DFT results

HSE06 run on HfTiPd₆ in P4/mmm (remark: doubtful: the average over energy may be far from the value at the Fermi level itself, and can even change the other way) finished: density of states N(E) averaged over approximately E_F ± 0.4 eV = 0.420 states/eV per atom
rev-vdW-DF2 run on tin(II) bromide (SnBr₂) in P3̄m1 finished: calculated density = 4.532 g/cm3, average nearest-neighbour interatomic distance = 3.013 Å, a-axis lattice constant = 4.322 Å, length of lattice vector c = 6.307 Å, average of the 6 shortest interatomic distances from the Sn site = 3.013 Å [expt.: SnBr2 (Pnma): density 4.92 g/cm³]
LAK run on HfZr2S6 in P-3m1 finished: orientationally averaged effective hole mass (harmonic average) = 0.268 m0
OFR2 run on PbNiBiF in P4/nmm, +1.5% [001] uniaxial strain finished: theoretical E_g = 0.0 eV
PBEsol run on PbGeSi in P-3m1, +1.2% biaxial strain in the (0001) plane (remark: doubtful) finished: E(ε) − E(0) = 1.585 meV per atom
r2SCAN run on Ba₂Mg₄Si₃GeO₁₄ in Pm finished: calculated density = 3.644 g/cm3, average nearest-neighbour interatomic distance = 1.784 Å, a-axis lattice constant = 7.600 Å, b-axis length = 6.692 Å, length of lattice vector c = 7.638 Å, ∠(a, c) of the conventional cell = 118.0 degrees
PBEsol run on Cd₃Se₂S in Pm finished: enthalpy of formation = -0.6 eV/atom
HSE06 run on AgLuTe₂ in R3̄m finished: enthalpy of formation = -1.0 eV/atom